First-principles data

formula & case & theory & remark & result \\
\hline
clean TiN(100) slab & surface Ti atom (bonded to 5 N, and to N of the adsorbate; level with the adsorbate-free surface's top heavy atom; one of 3 alike) beside intact adsorbed Ta(NMe2)5, at a coverage of 0.86/nm² & r²SCAN+rVV10 & - & Ti-N bond length (min) 2.11 Å; length of the longest titanium–nitrogen bond 2.16 Å; Ti(surface)-N(adsorbate) bond distance 2.28 Å \\
OH-terminated anatase TiO$_2$(001) (4.7 terminal OH nm⁻²) & Ti atom (in C4H12N2Ti; bonded to 2 N, and to 3 O of the surface) of the adsorbed product of the step O-H* + O-Ti(NMe2)3* → (O)2Ti(NMe2)2* + HNMe2 (earlier: Ti(NMe2)4 binds at O-H and loses NMe2 as HNMe2), at a coverage of 0.78/nm² & r²SCAN+rVV10 & the real surface's full reconstruction is left out; the product may have lower forms & Ti-N bond length (min) 1.92 Å; length of the longest titanium–nitrogen bond 2.03 Å; shortest Ti(adsorbate)–O(surface) bond length 1.88 Å; d$_{max}$(Ti–O_surf) 2.07 Å; height z (z = 0 at the top heavy atom of the adsorbate-free surface) 0.3 Å \\
gaseous tetrakis(diethylamido)titanium (Ti(NEt2)4) & Ti atom (bonded to 4 N), isolated molecule & r²SCAN+rVV10 & - & Ti-N bond length (min) 1.91 Å; length of the longest titanium–nitrogen bond 1.92 Å \\